Calculated properties

Calculations on a (112)-oriented surface of intermetallic MgAu5Ga (#123) (top layer 2 Au, then MgAuGa) with DFT (r2SCAN) yield a work function of 4.79 eV.
With r2SCAN+rVV10, we obtain for the (10-11) surface of SrZr4Se8 (R-3m) (ending in 2 Se over 2 Zr) a work function of 5.19 eV.
With r2SCAN+rVV10, we obtain for the (110) surface of La5Si2Bi2 (Cmce) (ending in La over Si) a work function of 3.08 eV.
With DFT (r2SCAN), we obtain for the (110) surface of Y2Co3Si5 (C2/c) (ending in Y over Si) a work function of 3.38 eV.
With DFT (r2SCAN), we obtain for a (101)-oriented surface of intermetallic TiFePt2 (#139) (top layer Pt, then Fe) a work function of 4.60 eV.
Calculations on a (111)-oriented surface of Nb3Te (niobium telluride) (#223) (top layer half a layer of Te, then 3 Nb) with DFT (r2SCAN) yield a work function of 3.66 eV.
Calculations on a (101)-oriented surface of NaV3(PO4)3 (#46) (top layer O, then V and 2 O) with DFT (r2SCAN) yield a work function of 5.73 eV.
Calculations on a (100)-oriented surface of cubic Laves phase HfW2 (top layer Hf, then 2 W) with DFT (r2SCAN) yield a work function of 3.80 eV.
Calculations on a (10-11)-oriented surface of intermetallic Y4RhIr2 (#166) (top layer Y, then Ir, Y and Rh) with DFT (r2SCAN) yield a work function of 2.77 eV.
Calculations on a (100)-oriented surface of Sc3IrO (scandium iridium oxide) (#63) (top layer Sc3IrO, then Sc3IrO) with DFT (r2SCAN) yield a work function of 3.31 eV.
With DFT (r2SCAN), we obtain for a (001)-oriented surface of intermetallic Cu7Ag (#123) (top layer Cu, then Cu, Cu, Cu, Cu, Cu and Cu) a work function of 4.46 eV.
Calculations on a (110)-oriented surface of intermetallic TmNiBi (#216) (top layer TmNiBi, then TmNiBi) with DFT (r2SCAN) yield a work function of 3.56 eV.
Calculations on a (100)-oriented surface of intermetallic La5Ir4Sn10 (#127) (top layer half a layer of Sn, then La) with DFT (r2SCAN) yield a work function of 3.76 eV.
With DFT (r2SCAN), we obtain for a (10-11)-oriented surface of intermetallic Mg5Rh2 (#194) (top layer half a layer of Mg, then Mg and 2 Rh) a work function of 3.51 eV.
With DFT (r2SCAN), we obtain for the (100) surface of Ag3FeF8 (P1) (ending in Ag over 4 F) a work function of 7.14 eV.
Calculations on the (10-10) surface of DyZn5 (P6/mmm) (ending in Zn over 2 Zn) with DFT (r2SCAN) yield a work function of 4.29 eV.
With r2SCAN+rVV10, we obtain for a (10-11)-oriented surface of Y8Ge3AsTe4 (#166) (top layer 2 Y, then GeAsTe2) a work function of 2.16 eV.
With DFT (r2SCAN), we obtain for a (100)-oriented surface of Lu2Cr2C3 (lutetium chromium carbide) (#12) (top layer half a layer of C, then Lu) a work function of 4.16 eV.
Calculations on a (21-30)-oriented surface of Y5Zr3Ni16As12 (yttrium zirconium nickel arsenide) (#189) (top layer Y, then Zr) with DFT (r2SCAN) yield a work function of 3.53 eV.
Calculations on a (10-11)-oriented surface of Ba5Al5Si (barium aluminum silicide) (#187) (top layer BaAl, then 2 Ba) with DFT (r2SCAN) yield a work function of 2.14 eV.
With DFT (r2SCAN), we obtain for a (211)-oriented surface of intermetallic MoAl12 (#204) (top layer half a layer of Al, then Al) a work function of 4.24 eV.
Calculations on the (100) surface of La2MgIn8 (P4/mmm) (ending in 5 In over La2MgIn3) with DFT (r2SCAN) yield a work function of 4.21 eV.
Calculations on a (001)-oriented surface of intermetallic YIrSn (#62) (top layer Y, then Ir) with DFT (r2SCAN) yield a work function of 3.35 eV.
With DFT (r2SCAN), we obtain for a (010)-oriented surface of intermetallic Mg2In3Sn3 (#47) (top layer half a layer of Mg2Sn2, then In3Sn) a work function of 3.83 eV.
Calculations on a (10-11)-oriented surface of intermetallic YbNi5 (#191) (top layer YbNi2, then Ni) with DFT (r2SCAN) yield a work function of 3.70 eV.
Calculations on a (111)-oriented surface of FeCoB (iron cobalt boride) (#69) (top layer Fe, then B) with DFT (r2SCAN) yield a work function of 4.38 eV.
With DFT (r2SCAN), we obtain for a (111)-oriented surface of intermetallic SmAu2In (#225) (top layer Au, then Sm) a work function of 4.16 eV.
With DFT (r2SCAN), we obtain for a (101)-oriented surface of intermetallic CaCu4Al8 (#139) (top layer Al, then Cu2Al2) a work function of 4.40 eV.
With DFT (r2SCAN), we obtain for the (10-10) surface of YNb6Sn6 (P6/mmm) (ending in 2 Sn over 4 Nb) a work function of 4.19 eV.
With DFT (r2SCAN), we obtain for a (021)-oriented surface of Hf5B6 (hafnium boride) (#65) (top layer half a layer of Hf, then Hf, Hf and B) a work function of 3.37 eV.
With DFT (r2SCAN), we obtain for the (001) surface of MgV6O15 (Cm) (ending in half a plane of O over VO) a work function of 5.28 eV.
With DFT (r2SCAN), we obtain for a (001)-oriented surface of intermetallic TaPd (#129) (top layer Pd, then Ta) a work function of 4.87 eV.